- titanium mercury carbide (Ti3Hg2C2) [R-3m], (0001) face: r²SCAN E_vac − EF 4.4 eV
- La7O8Te2 [I4/mmm]: r²SCAN+D4 bulk elastic modulus 45 GPa